{"formula": "α-cristobalite SiO2(101) with 4.9 single silanols per nm²", "case": "etch step (*O)3SiF + HF(g) + H2O(g) → (*O)2SiF2 + *OH + H2O(g) (HF breaking the Si-O back bond, with H2O as the proton's relay; biaxially strained by +2%), 1.70 nm² cell", "xc": "r2SCAN+rVV10", "remark": "this method missed its lab check on barriers; a better way to the gas may need less; a higher saddle may lie on the way; a lower path may exist", "overall activation energy (maximum energy rise from any state to any later state, desorption included) [eV]": 1.18}